Calculated properties

HfZr2Cu (P4/mmm), neutral Zr interstitial, 32-atom cell
functional: PBEsol
DOS near EF (about ±0.4 eV): 0.990 states/eV per atom

Fe1 Mo1 V2 (P4/mmm, #123)
functional: HSE06
DOS near EF (about ±0.4 eV): 0.337 states/eV per atom

Ba2 Mg3 Si4 (C2/m, #12), Al at the Mg position (site 2 of 3), 16.7% Al doping
functional: r²SCAN
DOS near EF (about ±0.4 eV): 0.289 states/eV per atom

V4FeGe3 (C2/c), Co substituting for Fe, 1 in 4
functional: r²SCAN
DOS near EF (about ±0.4 eV): 0.715 states/eV per atom
largest single-site spin moment (m_max): 2.774 Bohr magnetons